Calculated properties

We ran G0W0@ωB97X-D3(BJ)//ωB97X-D3(BJ) on gaseous Si(OMe)2(OiPr) (name: isopropoxodimethoxosilicon) (remark: not checked against measurements) and found that its negative of the energy of occupied level 25 relative to vacuum, counted from the highest, degenerate levels grouped is 31.5 eV.